Simulation summary

ZrMn6Ge5Sb (P-6m2)
functional: r²SCAN
theoretical density: 7.82 g/cm^3
E_hull (compound itself excluded from the hull): 66 meV/atom
cohesive energy per atom: 3.85 eV/atom
density of states at the Fermi level: 0.35 per eV per atom

HgI2 (P-3m1), (20-21) surface
functional: r2SCAN+rVV10
remark: perhaps lowered by a distortion
surface energy γ: 0.2 J m⁻²

sinoite (Si2ON2)
functional: r²SCAN
G-modulus: 102 GPa
Young's modulus E: 244 GPa
observed: shear modulus 100 GPa (ceramic, extrapolated to zero porosity, MgO additive, ultrasonic phase comparison), Young's modulus 230 GPa (ceramic, extrapolated to zero porosity, MgO additive, ultrasonic phase comparison)

C2 Li2 (Immm)
functional: r²SCAN
G-modulus: 30 GPa
Young's modulus E: 74 GPa

O5 Pr1 Sc1 Si1 (C2/c)
functional: r²SCAN
theoretical density: 4.62 g/cm^3

Ag3 Au1 K2 Te3 (C2/m)
functional: r2SCAN+rVV10
theoretical density: 6.45 g/cm^3
cohesive energy per atom: 3.03 eV/atom

Mn4PbAs2 (R-3m)
functional: r²SCAN
enthalpy of formation: -0.2 eV/atom

C1 Ca1 O3 (P21/c)
functional: r²SCAN
total magnetic moment per atom: 0.0 μB/atom